First-principles data

| Crystal | Symmetry | Theory | Theoretical energy band gap [eV] |
|---|---|---|---|
| W2Al4Si | P2/m | r²SCAN | 0.0 |